First-principles data

monoclinic GaNi₂Mg₂ [C2/c], (101)-oriented surface, no spin by r2SCAN meta-GGA → work function 4.20 eV
rhombohedral Ni₂Fe₃ [R-3m], (11-20)-oriented surface by r2SCAN meta-GGA → work function 4.73 eV
tetragonal Cu₄CaP₃ [P4/mmm], (102)-oriented surface by r2SCAN meta-GGA → work function 4.37 eV
tetragonal Ir₄Tc [I4/m], (121)-oriented surface by r2SCAN meta-GGA → work function 5.37 eV
orthorhombic Ta₃NaN₅ [Cmcm], (100)-oriented surface by r2SCAN meta-GGA → work function 2.59 eV
rhombohedral Th₃BaAs₄ [R-3m], (0001)-oriented surface by r2SCAN+rVV10 → work function 2.01 eV
hexagonal Ru₂ZrBa₃O₉ [P6₃/mmc], (11-20)-oriented surface by r2SCAN meta-GGA → work function 4.60 eV
Zr2Se2S [C2/m], (10-1) surface by r2SCAN meta-GGA → work function 4.07 eV
Hf3SiN [Cmcm], (130) surface by r2SCAN meta-GGA → work function 3.91 eV
rhombohedral Rh₄MgSc₃ [R-3m], (11-20)-oriented surface by r2SCAN meta-GGA → work function 4.06 eV
Y5InSe4 [I4/m], (001) surface by r2SCAN+rVV10 → work function 3.11 eV
CsSn6Te8 [P-3], (0001) surface by r2SCAN+rVV10 → work function 4.76 eV